{"formula": "2H-WS2", "sg": "P63/mmc", "case": "sulfur-site nitrogen (N_{S}), overall spin moment 1 μB when the defect charge is 0, 0 μB when it is -1", "xc": "r2SCAN meta-GGA", "remark": "depends on the cell's size; from an extrapolated curve; such barriers missed their lab check, and real ones can be far lower", "classical thermal barrier for hole capture from the 1D configuration-coordinate model, starting charge state -1 [eV]": 0.26}
{"formula": "gas-phase abstraction Ta((CH3)3CN)(N(CH3)2)3 + OH → Ta(CH3C(CH2)(CH3)N)(N(CH3)2)3 + H2O", "xc": "PBE0-D3(BJ)//ωB97X-D3(BJ)", "remark": "the same calculation in ωB97M-V missed its lab check on transition metals' reaction enthalpies", "H(products) − H(reactants) at 298 K [kJ/mol]": -63.6}
{"formula": "amorphous GeO2", "case": "one He atom", "xc": "r2SCAN+rVV10", "remark": "not checked against measurements; a learned potential made the glass", "energy of solution at the energetically preferred site (w.r.t. the free gas, negative means bound, median of 5 model cells) [eV]": -0.04, "solution energy E_sol including ZPE at the lowest-energy site (vs. the free gas, negative = bound, median of 5 cells) [eV]": -0.02}
{"formula": "the reaction Cu(P(CH3)3)(Cp)* + H* → Cu(P(CH3)3)* + CpH* on Al/Cu-terminated θ-CuAl2(101)", "xc": "rev-vdW-DF2", "remark": "this method missed its lab check; a bond is so stretched that an adsorbate may be little more than its pieces; only an estimate, as no saddle converged", "barrier height from the separately adsorbed reactants [eV]": 0.74}
{"formula": "amorphous phase of LaAlO3", "case": "reaction Al-O + NH3 → Al-NH2 + H-O of one molecule with one Al-O bond, at one 1.78 Å bond between the attacked Al (bonded to 4 O) and the leaving O (bonded to 2 Al and 2 La, at 99°, 109° and 136° to the bond), selected for its low transition state", "xc": "r2SCAN+rVV10", "remark": "this method missed its lab check on reaction energies; a learned potential made the glass; other bonds change too; the search is unsure in glasses with a metal; includes a lasting rearrangement of the glass", "reaction energy ΔE referenced to the isolated molecule and the bare glass, negative if favorable [eV]": 0.28}
{"formula": "product complex (PC) for Rh(CH2CHCH2)3 + PH3 → Rh(CH2CHCH2)2(PH2) + CH3CHCH2 (protolysis, gas phase)", "case": "spin multiplicity 1", "xc": "PBE0-D3(BJ)//ωB97X-D3(BJ)", "remark": "not checked against measurements", "ΔH(298 K) relative to separated reactants [kJ/mol]": -52.5}
{"formula": "interstitial O at the interfaces of SiO2 on both polar surfaces of Al0.25Ga0.75N", "case": "0.3 Å into the amorphous SiO2 from interface 2, the N face, (000-1), of Al0.25Ga0.75N against SiO2, bonded to 1 Ga + 1 O + 1 Si at charge +2, bonded to 1 Ga + 1 Si at charge -2", "xc": "HSE06 hybrid DFT", "remark": "one site in one model; a metastable level; the defect moves or rebonds away from this site; its depth differs with its charge; this method missed its lab check", "thermodynamic charge transition level ε(0/-1) referenced to the Al0.25Ga0.75N valence band maximum [eV]": 3.16, "trap depth below the Al0.25Ga0.75N conduction band edge, 0/-1 transition [eV]": 0.56, "0/-1 trap level above the valence band edge of amorphous SiO2 [eV]": 4.01, "(0/-1) charge transition level below the CBM of amorphous SiO2 [eV]": 3.46}
{"formula": "BPSG with an atomic ratio B:P:Si = 3:2:14 (modeled as Si28B6P4O75)", "case": "reaction P-O + HCl → P-Cl + H-O of one molecule with one P-O bond, for cleavage of an individual 1.56 Å P–O bond chosen for a low-lying transition state, target P bearing 4 O, departing O shared by 1 P and 1 Si, bridging angle 134°", "xc": "r2SCAN+rVV10", "remark": "the glass is a bond-switching model; other bonds change too; the highest of 2 saddles", "ZPE correction to the TS energy (relative to the gas-phase molecule and the empty glass) [eV]": 0.04}
{"formula": "GaN", "case": "indium-manganese pair (In_{Ga}–Mn_{Ga}), charge +1, spin 3/2, about C1 symmetry, nucleus: Ga with 4 N at 1.93 to 1.97 Å, 3.21 Å from the atom with the most spin", "xc": "PBEsol on HSE06 geometries", "remark": "the isotropic part lacks core polarization", "Fermi contact term for ⁶⁹Ga [MHz]": 28.9, "⁶⁹Ga anisotropic hyperfine parameter b (A∥ = a + 2b) [MHz]": 2.01}
{"formula": "the gas-phase oxidative addition CoH(PF3)3 + NH3 → CoH2(NH2)(PF3)3", "xc": "PBE0-D3(BJ)//ωB97X-D3(BJ)", "remark": "the same calculation in ωB97M-V missed its lab check on transition metals' reaction enthalpies; a species has a lower, rearranged form; the path may end in a higher isomer of the product; a species is a high-lying quintet, not what would really form", "H(products) − H(reactants) at 298 K [kJ/mol]": 271.0}
{"formula": "fully OH-capped 4H-SiC(0001) surface, one OH per topmost Si", "case": "ordered monolayer of the silanetriol C11H24O3Si (O-H* + R-Si(OH)3 → O-Si(OH)2R* + H2O, R = undec-10-enyl)", "xc": "r2SCAN+rVV10 on rev-vdW-DF2 geometries", "remark": "this kind of calculation missed its lab check; on the hexagonally stacked one of this polytype's two terraces; the silanes aren't cross-linked", "packing density with the lowest energy per molecule among 3.49, 4.07 and 4.88 [molecules/nm²]": 4.07}
{"formula": "formation of Ga(CH3CH)(C2H5)2 and OH from Ga(C2H5)3 and a free O atom via gas-phase abstraction", "xc": "ωB97M-V//ωB97X-D3(BJ)", "H(products) − H(reactants) at 298 K [kJ/mol]": -38.7, "molar Gibbs energy change on reaction at 100 °C and a pressure of 1 bar [kJ/mol]": -51.2, "molar Gibbs energy change on reaction at 200 °C and a pressure of 1 bar [kJ/mol]": -54.9, "molar Gibbs energy change on reaction at 300 °C and a pressure of 1 bar [kJ/mol]": -58.6, "molar Gibbs energy change on reaction at 400 °C and a pressure of 1 bar [kJ/mol]": -62.4}
{"formula": "aqueous conversion of [Cu(C6H12NO4)(H2O)2]⁺ (distorted octahedral, doublet, ligand bound by 2 alcohol OH, 1 amine N and 1 carboxyl O, protonated at coordinated alcohol O ×2) to [Cu(C6H12NO4)(H2O)3]⁺ (octahedral, doublet, ligand bound by 1 alcohol OH, 1 amine N and 1 carboxyl O, protonated at alcohol O and coordinated alcohol O)", "case": "balanced by liquid water; ligand, in any protonation state: bicinate", "xc": "ωB97M-V/SMD//B3LYP-D4 with no outer waters", "remark": "not checked against measurements", "standard Gibbs energy change at 25 °C [kJ/mol]": 18.9}
{"formula": "surface reaction Hf(NH)Br3* + H* ⟶ Hf(NH)Br2* + HBr* on the Hf/N-terminated HfN(100) slab", "xc": "harmonic transition-state theory on optB88-vdW//rev-vdW-DF2", "remark": "the same calculation in rev-vdW-DF2 missed its lab check on barriers; close to its periodic image, so may depend on the cell's size; freeing the products takes more than this barrier; the path's real top is probably higher; probably too high; only an estimate, as no saddle converged; a reactant or product has no intact minimum", "log10 of the forward rate constant in s⁻¹ at 200 °C, per site at unit coverages": -17.2, "log10 of the forward rate constant in s⁻¹ at 300 °C, per site at unit coverages": -11.6, "log10 of the forward rate constant in s⁻¹ at 400 °C, per site at unit coverages": -7.7}
{"formula": "gas-phase ligand-exchange reaction Ti(CH3CH(CH3)O)4 + SiH2Cl2 → Ti(CH3CH(CH3)O)3Cl + SiH2ClOCH(CH3)2", "xc": "ωB97M-V//ωB97X-D3(BJ)", "remark": "not checked against measurements", "H(products) − H(reactants) at 298 K [kJ/mol]": -44.8, "molar Gibbs energy change on reaction at 100 °C and a pressure of 1 bar [kJ/mol]": -49.8, "molar Gibbs energy change on reaction at 200 °C and a pressure of 1 bar [kJ/mol]": -51.2, "molar Gibbs energy change on reaction at 300 °C and a pressure of 1 bar [kJ/mol]": -52.5, "molar Gibbs energy change on reaction at 400 °C and a pressure of 1 bar [kJ/mol]": -53.9}
{"formula": "gas-phase reaction Ta(OH)2Br3 + H2O → Ta(OH)3Br2 + HBr", "xc": "ωB97X-D3(BJ)", "distance between the newly bonded Ta and O atoms in the first product [Å]": 1.90, "Ta-O Mayer BO (bond formed, product 1)": 1.20, "Ta Hirshfeld charge (first product) [e]": 0.73, "new H–Br bond length in the second product [Å]": 1.42, "Mayer's bond order for the new hydrogen-bromine bond in the second-listed product": 0.99}